Calculated properties

Within PBEsol on r2SCAN geometries, the I2 stacking fault on (0001) in a random wurtzite Al0.833Sc0.167N alloy (without segregation) (remark: the same calculation in r2SCAN missed its lab check) is found to have a planar fault energy of 321 mJ/m².